r2SCAN predicts that an O atom (bonded to 1 Ga and 2 Zn; 3.33 Å from the defect) at an O vacancy holding two H (charge 0; as two H on metals; the missing O was bonded to 1 Ga and 2 Zn; nearest metals Ga at 1.8 Å, Zn at 2.0 Å, Zn at 2.8 Å, In at 2.9 Å and Ga at 3.7 Å) in amorphous InGaZnO4 of low density (4.75 g/cm³) (remark: such values missed their lab check; a learned potential made the glass) has a ¹⁷O QCC (C_Q) of 4.56 MHz and an asymmetry ηQ of the quadrupole coupling tensor of 0.73.